Computed values

## bare Cu(111), reaction RuCp2 → C10H9Ru* + H* (by C-H scission; RuCp2 = bis(cyclopentadienyl)ruthenium) at a full inhibitor layer of acetic acid (bound by AcOH → C2H3O2* + ½ H2; 6.7 per nm²), less one molecule per cell,, 1.48 nm² cell
r2SCAN+rVV10 results
remark: an unconfirmed saddle; the inhibitors move aside, over an unknown barrier
interatomic distance between the reacting carbon and hydrogen atoms at the transition state: 1.82 Å
interatomic distance between the reacting hydrogen and copper atoms at the transition state: 1.58 Å
interatomic distance between the reacting carbon and copper atoms at the transition state: 2.01 Å